With r²SCAN+rVV10, we obtain for B4 N4 Zn1 [P-3m1] a transparency bandwidth above the lowest plasmon energy of 0.91 eV, a photon-energy span of the hyperbolic band of 1.07 eV, a C* of 15, a perceptual lightness L* of 45, an a* value of -5 and a b* value of -15.
Calculations on Ge4MoReN8 [Pmma] with r2SCAN meta-GGA yield a transparency bandwidth above the lowest plasmon energy of 1.01 eV, a photon-energy span of the hyperbolic band of 0.53 eV, a C* of 4, a perceptual lightness L* of 56, an a* value of 3 and a b* value of -2.
Calculations on Cu8 Ge4 Li1 Mg8 Sn4 [F-43m] with r²SCAN+rVV10 yield a transparency bandwidth above the lowest plasmon energy of 0.00 eV, a photon-energy span of the hyperbolic band of 0.00 eV, a C* of 37, a perceptual lightness L* of 53, an a* value of 18 and a b* value of -33.
Calculations on Ca2 P5 Th4 [R-3m] with r2SCAN meta-GGA yield a transparency bandwidth above the lowest plasmon energy of 0.00 eV, a photon-energy span of the hyperbolic band of 0.00 eV, a C* of 6, a perceptual lightness L* of 55, an a* value of -1 and a b* value of -6.
Calculations on C14 La4 Sr3 [Immm] with r2SCAN meta-GGA yield a transparency bandwidth above the lowest plasmon energy of 0.55 eV, a photon-energy span of the hyperbolic band of 0.05 eV, a C* of 51, a perceptual lightness L* of 43, an a* value of 44 and a b* value of 25.
Calculations on N2 O1 Sc3 [Immm] with r2SCAN meta-GGA yield a transparency bandwidth above the lowest plasmon energy of 1.13 eV, a photon-energy span of the hyperbolic band of 0.00 eV, a C* of 66, a perceptual lightness L* of 48, an a* value of 62 and a b* value of 24.
With r2SCAN meta-GGA, we obtain for Ba2 Mo1 O6 Ti1 [Fm-3m] a transparency bandwidth above the lowest plasmon energy of 0.02 eV, a C* of 21, a perceptual lightness L* of 30, an a* value of 11, a b* value of -17 and a lowest principal plasma energy of 0.74 eV.
With r2SCAN meta-GGA, we obtain for O6 Sr2 V1 W1 [P4/mmm] a transparency bandwidth above the lowest plasmon energy of 0.74 eV, a photon-energy span of the hyperbolic band of 0.24 eV, a C* of 63, a perceptual lightness L* of 42, an a* value of 61 and a b* value of 16.
Calculations on Sc2ZrN3 [Immm] with r²SCAN+rVV10 yield a transparency bandwidth above the lowest plasmon energy of 0.61 eV, a photon-energy span of the hyperbolic band of 0.00 eV, a C* of 60, a perceptual lightness L* of 38, an a* value of 56 and a b* value of -19.
Calculations on Bi2 Ca1 Se6 Y7 [Fm-3m] with r²SCAN+rVV10 yield a transparency bandwidth above the lowest plasmon energy of 0.00 eV, a photon-energy span of the hyperbolic band of 0.00 eV, a C* of 13, a perceptual lightness L* of 44, an a* value of 1 and a b* value of -13.
Calculations on Mo11 N22 Na6 Zn5 [P3m1] with r²SCAN+rVV10 yield a transparency bandwidth above the lowest plasmon energy of 0.00 eV, a photon-energy span of the hyperbolic band of 0.58 eV, a C* of 4, a perceptual lightness L* of 64, an a* value of 0.00 and a b* value of -4.
Calculations on In2Ga3O7 [P63/mmc] with r2SCAN meta-GGA yield a transparency bandwidth above the lowest plasmon energy of 3.37 eV, a photon-energy span of the hyperbolic band of 0.09 eV, a C* of 30, a perceptual lightness L* of 16, an a* value of 26 and a b* value of -14.
Calculations on Al3 C3 Zr1 [P63/mmc] with r2SCAN meta-GGA yield a transparency bandwidth above the lowest plasmon energy of 0.30 eV, a photon-energy span of the hyperbolic band of 1.26 eV, a C* of 9, a perceptual lightness L* of 58, an a* value of -6 and a b* value of -6.
Calculations on Sn2S3 [R-3m] with r2SCAN meta-GGA yield a transparency bandwidth above the lowest plasmon energy of 0.00 eV, a photon-energy span of the hyperbolic band of 0.00 eV, a C* of 10, a perceptual lightness L* of 61, an a* value of 0.00 and a b* value of -10.
Calculations on I2 Te1 Y2 [R-3m] with r2SCAN meta-GGA yield a transparency bandwidth above the lowest plasmon energy of 0.87 eV, a photon-energy span of the hyperbolic band of 1.03 eV, a C* of 54, a perceptual lightness L* of 74, an a* value of -23 and a b* value of 48.
With r2SCAN meta-GGA, we obtain for Mg8 Pd9 Sn8 [F-43m] a transparency bandwidth above the lowest plasmon energy of 0.00 eV, a photon-energy span of the hyperbolic band of 0.00 eV, a C* of 54, a perceptual lightness L* of 90, an a* value of -10 and a b* value of 53.